Simulation summary

| Formula | Case | Method | Remark | Result |
|---|---|---|---|---|
| hydrogen-terminated germanium (111) with one Ge-H bond per top-layer atom | etch step (*Ge)3Ge(OH) + H2O(g) + NH3(g) → (*Ge)2Ge(OH)2 + *GeH + NH3(g) (H2O breaking the Ge-Ge back bond, with NH3 as the proton's relay), computational cell spanning 1.25 nm² in the surface plane | r2SCAN+rVV10 | - | length of the new Ge-O bond in the product 1.79 Å; length of the new Ge-H bond in the product 1.54 Å |
| P at the Σ9 (111)/(-1-15) asymmetric [1-10] tilt boundary of an fcc Cu bicrystal | solute coverage of one atom per 1.00 nm² | RPBE | the same calculation in r2SCAN missed its lab check | segregation energy from a substitutional site in bulk Cu (negative if bound) (most stable site) -0.44 eV |
| alpha-Al2O3 | As_O, total magnetization (μB): 1 for q = +4, 0 for q = +3 | HISS | it has rearranged away from the named sites; an unsure charge correction | mass-weighted displacement ΔQ between the charge states (+4/+3) 2.50 amu^½ Å; largest displacement of an atom between the charge states (+4/+3) 0.32 Å |
| initially bare Rh(100), after adsorbing 7.0 Cl per nm² | reaction Cl(g) → Cl(surface), 1.15 nm² cell | rev-vdW-DF2//r2SCAN+rVV10 | r2SCAN+rVV10 missed its lab check; r2SCAN+rVV10's magnetism here may be an artefact | mean reaction energy (from zero up to this coverage) -3.54 eV |